Simulation summary

| Compound | Space group | Case | Theory | out-of-plane strain ε_⊥ for the (11-20) orientation [%] |
|---|---|---|---|---|
| Cs4PbCl6 | R-3c | -1.6% biaxial strain in the (11-20) plane | PBE | 1.503 |
| ZrTiVN3 | P3m1, No. 156 | -2% (11-20) biaxial strain | PBEsol | 1.633 |
| SiO2 | P6322 | +0.75% biaxial strain in the (11-20) plane | PBE | -0.125 |
| rhombohedral CsGeI3 | - | -1% (11-20) biaxial strain | PBEsol | 0.720 |
| YAH (YAlO3) | - | +3% (11-20) biaxial strain | PBE | -2.703 |
| InGaNAs | P3m1 | -1% biaxial strain in the (11-20) plane | r2SCAN | 0.761 |
| hexagonal close-packed Ru | - | -3.6% (11-20) biaxial strain | PBEsol | 2.852 |
| MgCdZnO3 | P3m1, No. 156 | -1% (11-20) biaxial strain | PBEsol | 0.924 |
| GaAlP2 | P3m1, No. 156 | +2.4% (11-20) biaxial strain | PBE | -1.211 |
| InGa4AsSb4 | R3m | +0.5% biaxial strain in the (11-20) plane | PBE | -0.296 |
| Cu2CdSn | P-6m2 | +1.2% biaxial strain in the (11-20) plane | PBE | -1.957 |
| NiAg | R-3m, No. 166 | +3% (11-20) biaxial strain | PBE | -2.099 |